Crystal, Case, Method, Remark, Result
"O vacancy with 2 H added, near the interface between amorphous SiO2 and the amorphous InGaZnO4 beneath it (model 2)", 0.5 Å into the amorphous SiO2 from interface 2, DFT (r2SCAN), one site in one model; the passivant doesn't stay bonded at the defect; includes a wider rearrangement of the stack; the same calculation in HSE06 missed its lab check, Fermi level above the amorphous InGaZnO4 VBM at which charge states +4 and +2 have equal formation energy 0.76 eV
an O vacancy with 2 N in place of 2 O beside it near the interface of amorphous Al2O3 on amorphous InGaZnO4, 1.2 Å into the amorphous Al2O3 from interface 1, TASK, one site in one model; one charge is only metastable; the glass itself may hold the carrier; the defect moves or rebonds away from this site; includes a wider rearrangement of the stack; an unsure charge correction; the same calculation in HSE06 missed its lab check, Fermi level above the amorphous InGaZnO4 VBM at which charge states +4 and +3 have equal formation energy 0.19 eV